Computed values

We ran r2SCAN-L on MgCdZnTe<sub>3</sub> in R3m and found that its ΔH<sub>f</sub> is -0.67 eV atom⁻¹.

We ran HSE06 on Pt<sub>3</sub>InSb in P-6m2 and found that its ΔH<sub>f</sub> is -0.42 eV atom⁻¹.

When BaZrN2 in I-42d is calculated with PBEsol, the ΔH<sub>f</sub> is -1.34 eV atom⁻¹.

We ran PET-MAD-S 1.6+D3(BJ) (machine-learned potential) on SrCaRuH6 in F-43m and found that its ΔH<sub>f</sub> is -0.69 eV atom⁻¹.

We ran WC on NaAgSe in F-43m and found that its ΔH<sub>f</sub> is -0.53 eV atom⁻¹.

We ran r2SCAN on ordered InAs<sub>0.25</sub>Sb<sub>0.75</sub> in Amm2 and found that its ΔH<sub>f</sub> is -0.26 eV atom⁻¹.

When CuInTe2 (I-42d) is measured, the formation enthalpy is -107.1 kJ/mol. When CuInTe<sub>2</sub> in R3m is calculated with TM (remark: doubtful: it includes the strain energy of another functional's geometry), the ΔH<sub>f</sub> is -0.13 eV atom⁻¹.

We ran HSE06 on Hf<sub>4</sub>Sn<sub>2</sub>Bi<sub>3</sub>Sb<sub>3</sub> in Fmm2 and found that its ΔH<sub>f</sub> is -0.29 eV atom⁻¹.